compound; space group; case; method; remark; valence band maximum below the vacuum level [eV]; measured
monoclinic hafnia; -; (010) face, 10.3 Å film; DFT (PBE); -; 3.41; -
ordered Ge0.5Si0.5O2; C2221, orthorhombic; (110) face, 10.2 Å film; hybrid DFT (HSE06); doubtful: a label or description may not fit the structure that was computed; 9.67; -
ordered Hg0.5Cd0.5S; P63mc, hexagonal; (10-10) face, 10.8 Å film; DFT (PBEsol); -; 5.62; -
stannous oxide (SnO); Pmn21, orthorhombic; nanosheet, 1 layer; r²SCAN+D3(BJ); -; 5.69; SnO (P4/nmm): ionisation energy 4.65 eV (film, p-type, measured in air, photoelectron spectroscopy in air)
MgZn3O4; P3m1; (11-20) surface, 8.1 Å film; PBE+D3(BJ); -; 5.78; -
TiSn3Se8; P2/m; sheet, 2 layers; r²SCAN+rVV10; -; 6.28; -
Li2TaNbO6; R-3, rhombohedral; (11-20) face, 5.2 Å film; DFT (r2SCAN); -; 7.19; -
YSc2N3; Cmcm, orthorhombic; (001) face, 7.0 Å film; B3LYP; -; 3.92; -